First-principles data

Crystal	Symmetry	Method	Result	lab value
BaSrZr2O6	R3m	PBEsol	theoretical density 5.802 g/cm^3; mean distance to the closest neighbouring atom 2.208 Å; a 5.878 Å; c-axis lattice parameter 14.45 Å; ⟨d⟩ from the Zr site to its 6 NNs 2.082 Å	-
In4BP4As	Imm2	PBE	theoretical density 4.709 g/cm^3; mean distance to the closest neighbouring atom 2.454 Å; a 3.995 Å; b 3.997 Å; c-axis lattice parameter 29.54 Å; ⟨d⟩ from the B site to its 4 NNs 2.230 Å	-
B1 SrSe	-	r2SCAN	theoretical density 4.469 g/cm^3; mean distance to the closest neighbouring atom 3.140 Å; a 6.279 Å; ⟨d⟩ from the Sr site to its 6 NNs 3.140 Å	density = 4.54 g/cm³, a = 6.237 Å
Cd2CuO3	Immm	PBEsol	theoretical density 7.747 g/cm^3; mean distance to the closest neighbouring atom 2.033 Å; a 3.160 Å; b 3.761 Å; c-axis lattice parameter 12.13 Å; ⟨d⟩ from the Cd site to its 7 NNs 2.425 Å	-